| Crystal | Case | Theory | Remark | Harmonic vibrational frequency [cm^-1] | Harmonic freq. (deuterated, H → D) [cm^-1] |
|---|---|---|---|---|---|
| α-cristobalite SiO2(101) with 4.9 single silanols per nm² | band of the torsion of OH bonded to Si (one mode per cell) at the reacting site after the step O-HfCl3* + iPrOH → O-HfCl2(OiPr)* + HCl (earlier: HfCl4 binds at O-H and loses Cl as HCl), 1.6 nm² cell | r²SCAN+rVV10 | such values missed their lab check in r2SCAN+rVV10; the product may have lower forms | 537 | 388 |